Q: What does r²SCAN on HSE06 geometries give for Pt_Si-N_Si in silicon (charge 0, spin 1/2, about C1 symmetry, nucleus: Si with 1 Pt at 2.34 Å and 3 Si at 2.35 to 2.40 Å, 2.34 Å from the atom with the most spin) (remark: this charge is never the stable one; the isotropic part lacks core polarization)?
A: The isotropic ²⁹Si hyperfine coupling a is -38.5 MHz and the axial ²⁹Si hyperfine coupling b (A∥ = a + 2b) is -6.54 MHz.